Calculated properties

- H loss from cyclo[C(CHC)CHCHCHCHCH]* to the surface, giving cyclo[C(CC)CHCHCHCHCH]* + H*, on Ru(10-15): RPBE//rev-vdW-DF2 Ea from the adsorbed reactant 0.95 eV
- amorphous HfO2 with 6.7 F per nm², reaction Hf* + 4 F* + 3 C2H6(g) → Hf vacancy + HfF(C2H5)3(g) + 3 HF(g) at a top Hf atom (originally bonded to 5 F and 1 O), 1.19 nm² cell: r²SCAN+rVV10 (remark: this method missed its lab check on which materials etch; one patch of a glass that a learned potential made; the surface is metastable, as it has a lower form) overall reaction energy, normalised to the number of atoms removed 11.78 eV